When O5 Sc2 Sr3 Te1 (space group P4/mmm) is calculated with r2SCAN+rVV10, the electron effective mass m* is 0.51 m0.
We ran r2SCAN meta-GGA on Na1 Nb1 O2 (space group P6$_{3}$/mmc) and found that its electron effective mass m* is 1.56 m0.
When Al1 As1 In2 Se3 (space group P3m1) is calculated with r2SCAN meta-GGA, the electron effective mass m* is 0.13 m0.
We ran r2SCAN+rVV10 on As1 Br3 Ca1 Ge1 (space group P3m1) and found that its electron effective mass m* is 0.15 m0.
When AlOI (aluminium oxyiodide) (space group Pmmn) is calculated with r2SCAN+D4, the electron effective mass m* is 0.75 m0.
We ran r2SCAN meta-GGA on H1 Li1 O2 Pb1 (space group P4/nmm) and found that its electron effective mass m* is 0.41 m0.
When MgTeO4 (space group P2/c) is calculated with r2SCAN meta-GGA, the electron effective mass m* is 0.41 m0.
We ran r2SCAN+rVV10 on Ga3Te4Cl (space group Cm) and found that its electron effective mass m* is 0.30 m0.
When In1 K1 Te2 (space group I4/mcm) is calculated with r2SCAN+rVV10, the electron effective mass m* is 0.30 m0.
When Li2SnGeS4 (space group I-42m) is calculated with r2SCAN+rVV10, the electron effective mass m* is 0.37 m0.
We ran r2SCAN+D4 on Br2 Nb1 S2 (space group P-1) and found that its electron effective mass m* is 1.52 m0.
We ran r2SCAN+rVV10 on Cs2 Pt3 Se4 (space group Fmmm) and found that its electron effective mass m* is 1.02 m0.
We ran r2SCAN+U on Mn2In2O7 (space group Fd-3m) and found that its electron effective mass m* is 0.40 m0.
We ran r2SCAN meta-GGA on AlTe (aluminium monotelluride) (space group P6$_{3}$/mmc) and found that its electron effective mass m* is 0.45 m0.
We ran r2SCAN meta-GGA on cubic perovskite sodium metaantimonate and found that its electron effective mass m* is 0.18 m0.
We ran r2SCAN+D4 on Ge1 Sc1 Te3 (space group R-3) and found that its electron effective mass m* is 0.80 m0.